DFT results

Calculations on Ba2C2At (C2/c) with r2SCAN+rVV10 yield an interband part of Im ε(ω) at a photon energy of 0.5 eV of 6.8, an interband part of Im ε(ω) at a photon energy of 0.75 eV of 4.8, an interband part of Im ε(ω) at a photon energy of 1 eV of 2.5, an interband part of Im ε(ω) at a photon energy of 1.25 eV of 4.6, an interband part of Im ε(ω) at a photon energy of 1.5 eV of 3.5 and an interband part of Im ε(ω) at a photon energy of 2 eV of 2.4.

Calculations on TaNbMn2 (P4/mmm) with DFT-r2SCAN yield an interband part of Im ε(ω) at a photon energy of 0.5 eV of 1.5, an interband part of Im ε(ω) at a photon energy of 0.75 eV of 1.6, an interband part of Im ε(ω) at a photon energy of 1 eV of 9.5, an interband part of Im ε(ω) at a photon energy of 1.25 eV of 22, an interband part of Im ε(ω) at a photon energy of 1.5 eV of 33 and an interband part of Im ε(ω) at a photon energy of 2 eV of 39.

With DFT-r2SCAN, we obtain for LaPdGa2Ge (Imm2) an interband part of Im ε(ω) at a photon energy of 3 eV of 14 and an interband part of Im ε(ω) at a photon energy of 5 eV of 10.

With r2SCAN+rVV10, we obtain for SrCa3Pd2 (C2/m) an interband part of Im ε(ω) at a photon energy of 0.5 eV of 71, an interband part of Im ε(ω) at a photon energy of 0.75 eV of 55, an interband part of Im ε(ω) at a photon energy of 1 eV of 27, an interband part of Im ε(ω) at a photon energy of 1.25 eV of 18, an interband part of Im ε(ω) at a photon energy of 1.5 eV of 12 and an interband part of Im ε(ω) at a photon energy of 2 eV of 7.2.

With DFT-r2SCAN, we obtain for AgPd3O6 (Cmmm) an interband part of Im ε(ω) at a photon energy of 0.5 eV of 2.7, an interband part of Im ε(ω) at a photon energy of 0.75 eV of 2.1, an interband part of Im ε(ω) at a photon energy of 1 eV of 4.7, an interband part of Im ε(ω) at a photon energy of 1.25 eV of 8.8, an interband part of Im ε(ω) at a photon energy of 1.5 eV of 13 and an interband part of Im ε(ω) at a photon energy of 2 eV of 14.

Calculations on Au4Zn3 (Im-3m) with DFT-r2SCAN yield an interband part of Im ε(ω) at a photon energy of 0.5 eV of 70, an interband part of Im ε(ω) at a photon energy of 0.75 eV of 61, an interband part of Im ε(ω) at a photon energy of 1 eV of 43, an interband part of Im ε(ω) at a photon energy of 1.25 eV of 19, an interband part of Im ε(ω) at a photon energy of 1.5 eV of 11 and an interband part of Im ε(ω) at a photon energy of 2 eV of 7.6.

With DFT-r2SCAN, we obtain for Zr2ZnAl3 (P6_3/mmc) an interband part of Im ε(ω) at a photon energy of 3 eV of 17 and an interband part of Im ε(ω) at a photon energy of 5 eV of 13.

Calculations on Mo6Cr7 (R-3m) with DFT-r2SCAN yield an interband part of Im ε(ω) at a photon energy of 3 eV of 28 and an interband part of Im ε(ω) at a photon energy of 5 eV of 14.